DFT results

1. SrAcAlO4 (I4mm): PBEsol (remark: without LO-TO splitting) highest optical phonon frequency at Γ 621 cm-1
2. SrPtO3 (P63mc): PET-MAD-S 1.6 (machine-learned potential) C<sub>44</sub> 5.40 GPa, Poisson's ratio (Hill) 0.349
3. MgBeSi<sub>2</sub>As<sub>4</sub> (I-4, tetragonal): PET-OMAD-S (machine-learned potential) bulk modulus B<sub>0</sub> 69 GPa
4. BaMgSi<sub>3</sub> (I-4m2, tetragonal): PBEsol c-axis resistivity scaling figure of merit (ρ<sub>0λ</sub>) 19.61 10⁻¹⁶ Ω m²
5. Sn<sub>4</sub>Ge<sub>7</sub>Si (P3m1, trigonal), under biaxial strain of -2% in the (0001) plane: GFN1-xTB (tight binding) E(ε) − E(0) 7.059 meV atom⁻¹, average in-plane stress (tensile positive) -1.910 GPa
6. HfTa2Nb3C6 (P4/mmm): PET-MAD-S 1.6 (machine-learned potential) average volume per atom 11.4 Å³/atom
7. Nb<sub>2</sub>MoAu (Fm-3m, cubic): HSE06 electronic DOS in a window of about ±0.2 eV centered on the Fermi energy 0.761 states/eV per atom, average v<sub>F</sub> 4.015 10⁵ m/s
8. SnCSi (Imm2, orthorhombic), under biaxial strain of +2.4% in the (001) plane: PBEsol lowest optical-branch frequency at the BZ center (negative for an imaginary mode) 86.84 cm-1